Simulation summary

DFT (PBEsol) predicts that the (10-10) surface of Ti2CN [R-3m] (3.5 Å film) has an E<sub>surf</sub> of 3.0 J m⁻².
PET-OMat-S (machine-learned potential) predicts that the (10-10) surface plane of trigonal tantalum niobium carbide Ta<sub>2</sub>NbC<sub>3</sub> [P-3m1] (slab thickness = 5.5 Å) has an E<sub>surf</sub> of 3.1 J m⁻².
r2SCAN meta-GGA gives the (001) surface of B11 ZrAg [P4/nmm] (19.6 Å film) an E<sub>surf</sub> of 2.5 J m⁻².
PET-OMAD-S (machine-learned potential) gives the (11-20) surface plane of 1T-palladium ditelluride (slab thickness = 8.1 Å) an E<sub>surf</sub> of 0.7 J m⁻².
r2SCAN meta-GGA gives the (100) surface plane of tetragonal BaCdPF [P4/nmm] (slab thickness = 8.7 Å) an E<sub>surf</sub> of 0.7 J m⁻².
PW91 gives the (111) surface plane of γ-nickel (slab thickness = 10.0 Å) an E<sub>surf</sub> of 1.9 J m⁻². In the lab, Ni (Fm-3m) shows a mean surface energy of 1.86 J/m² (in ultra high vacuum or helium).
r2SCAN meta-GGA gives the (110) surface of zinc-blende InSb [F-43m] (7.0 Å film) (remark: doubtful: it includes the strain energy of another functional's geometry) an E<sub>surf</sub> of 0.5 J m⁻².
r2SCAN+rVV10 gives the (001) surface plane of monoclinic iridium cobalt silicide IrCoSi<sub>2</sub> [P2<sub>1</sub>] (slab thickness = 18.5 Å) (remark: doubtful: it includes the strain energy of another functional's geometry) an E<sub>surf</sub> of 1.9 J m⁻².
DFT (PBEsol) gives the (11-20) surface plane of trigonal InGaNSb [P3m1] (slab thickness = 7.7 Å) an E<sub>surf</sub> of 0.2 J m⁻².
DFT-LDA gives the (110) surface plane of orthorhombic SnSeS [Imma] (slab thickness = 8.1 Å) (remark: doubtful: it includes the strain energy of another functional's geometry) an E<sub>surf</sub> of 0.4 J m⁻².
WC gives the (11-20) surface of InAlBAs3 [P3m1] (7.9 Å film) (remark: doubtful: it includes the strain energy of another functional's geometry) an E<sub>surf</sub> of 0.4 J m⁻².
DFT-LDA gives the (010) surface of HfWO4 [Cmmm] (3.5 Å film) (remark: doubtful: it includes the strain energy of another functional's geometry) an E<sub>surf</sub> of 1.5 J m⁻².
r2SCAN meta-GGA predicts that the (010) surface of HfTa2NbO8 [Imm2] (7.0 Å film) (remark: doubtful: it includes the strain energy of another functional's geometry) has an E<sub>surf</sub> of 0.9 J m⁻².
r2SCAN meta-GGA predicts that the (010) surface of LiSr2Ge3 [Pnnm] (11.7 Å film) (remark: doubtful: it includes the strain energy of another functional's geometry) has an E<sub>surf</sub> of 0.4 J m⁻².
DFT (PBE) gives the (001) surface of W2MoSi6 [Immm] (14.5 Å film) an E<sub>surf</sub> of 2.7 J m⁻².
r2SCAN meta-GGA predicts that the (11-20) surface of Al2AsSb [R3m] (10.5 Å film) has an E<sub>surf</sub> of 0.7 J m⁻².
DFT (PBE) predicts that the (100) surface plane of tetragonal tungsten trioxide [P4/ncc] (slab thickness = 5.3 Å) (remark: doubtful: it includes the strain energy of another functional's geometry) has an E<sub>surf</sub> of 0.8 J m⁻².
r2SCAN meta-GGA predicts that the (010) surface plane of orthorhombic lanthanum orthoantimonate [Pbcn] (slab thickness = 19.4 Å) has an E<sub>surf</sub> of 1.0 J m⁻².
r2SCAN meta-GGA predicts that the (11-20) surface of TiHfCN [R3m] (6.3 Å film) has an E<sub>surf</sub> of 3.3 J m⁻².
DFT (PBE) gives the (010) surface plane of mohite (dicopper tin trisulfide) (slab thickness = 5.8 Å) an E<sub>surf</sub> of 0.4 J m⁻².
DFT (PBE) gives the (10-10) surface plane of trigonal intermetallic NbMo<sub>2</sub> [P-3m1] (slab thickness = 13.1 Å) (remark: doubtful: it includes the strain energy of another functional's geometry) an E<sub>surf</sub> of 2.5 J m⁻².
MACE-MPA-0 (machine-learned potential) gives the (11-20) surface plane of hexagonal ordered Sr<sub>0.5</sub>Ca<sub>0.5</sub>O [P-6m2] (slab thickness = 6.8 Å) an E<sub>surf</sub> of 0.9 J m⁻².
DFT-LDA predicts that the (010) surface plane of orthorhombic platinum digermanide [Pnnm] (slab thickness = 6.2 Å) (remark: doubtful: it includes the strain energy of another functional's geometry) has an E<sub>surf</sub> of 1.3 J m⁻².
MACE-MPA-0 (machine-learned potential) gives the (10-10) surface plane of h-magnesium oxide (slab thickness = 9.1 Å) an E<sub>surf</sub> of 1.0 J m⁻². Experiment gives MgO (Fm-3m) a mean surface energy of 1 J/m² (298 K, in vacuum or inert gas).